Calculated properties

Compound & Space group & System & Functional & Remark & Result \\
\hline
elemental sulfur & Cmcm & - & DFT-LDA & doubtful: it relaxed to a cell whose proportions differ from the given one's by over 8% & frequency of the lowest Γ-point optical mode (negative values denote imaginary frequencies) 72.95 cm^-1 \\
PbRhTiLi & F$\bar{4}$3m & - & AM05 & - & frequency of the lowest Γ-point optical mode (negative values denote imaginary frequencies) 165.4 cm^-1 \\
rock-salt hafnium(IV) carbide & - & +1% uniaxial strain parallel to [110] & HSE06 hybrid DFT & - & frequency of the lowest Γ-point optical mode (negative values denote imaginary frequencies) 406.2 cm^-1 \\
Ti2MoAl & P42/mmc & - & DFT (PBEsol) & - & frequency of the lowest Γ-point optical mode (negative values denote imaginary frequencies) 104.1 cm^-1 \\
Ti$_{3}$C$_{2}$N & P$\bar{3}$m1 & +0.8% uniaxial strain parallel to [1$\bar{1}$00] & r2SCAN meta-GGA & - & frequency of the lowest Γ-point optical mode (negative values denote imaginary frequencies) 178.8 cm^-1 \\
AlIn$_{4}$CuS$_{8}$ & P$\bar{4}$2m & - & r2SCAN meta-GGA & - & frequency of the lowest Γ-point optical mode (negative values denote imaginary frequencies) 51.37 cm^-1 \\
strontium metatantalate & C2/m & - & DFT (PBEsol) & - & frequency of the lowest Γ-point optical mode (negative values denote imaginary frequencies) 102.5 cm^-1; ⟨ε$_{∞}$⟩ 3.894; orientationally averaged refractive index in the long-wavelength limit 1.973 \\
cadmium(II) selenide & R3m & -3% [1$\bar{1}$00] uniaxial strain, lateral dimensions fixed & r2SCAN meta-GGA & - & frequency of the lowest Γ-point optical mode (negative values denote imaginary frequencies) 22.14 cm^-1 \\
ThLi$_{2}$Rb$_{2}$O$_{4}$ & C2/m & (010) biaxial strain, ε = +2.25% & r2SCAN meta-GGA & - & frequency of the lowest Γ-point optical mode (negative values denote imaginary frequencies) 38.33 cm^-1; ⟨ε$_{∞}$⟩ 3.169; orientationally averaged refractive index in the long-wavelength limit 1.780 \\
YZrIr2Al & I-4m2 & +2.4% uniaxial strain along [001] & HSE06 hybrid DFT & - & frequency of the lowest Γ-point optical mode (negative values denote imaginary frequencies) 89.01 cm^-1 \\
tetragonal zircon bismuth vanadium tetraoxide & - & - & PBE0 & - & frequency of the lowest Γ-point optical mode (negative values denote imaginary frequencies) 57.54 cm^-1 \\
LiAg2Si & Fm-3m & - & DFT (PBEsol) & - & frequency of the lowest Γ-point optical mode (negative values denote imaginary frequencies) 105.0 cm^-1 \\
SnScSbTe$_{4}$ & R3m & -2% uniaxial strain parallel to [0001] & rVV10 & - & frequency of the lowest Γ-point optical mode (negative values denote imaginary frequencies) 33.11 cm^-1 \\
Pt$_{5}$V & Cmmm & - & r2SCAN meta-GGA & - & frequency of the lowest Γ-point optical mode (negative values denote imaginary frequencies) 92.16 cm^-1 \\
Mg$_{4}$GeS$_{5}$ & I4 & - & PET-MAD-S 1.6 (machine-learned potential) & - & frequency of the lowest Γ-point optical mode (negative values denote imaginary frequencies) 96.20 cm^-1 \\
GaBr2I & C2/m & - & rVV10 & - & frequency of the lowest Γ-point optical mode (negative values denote imaginary frequencies) 22.45 cm^-1 \\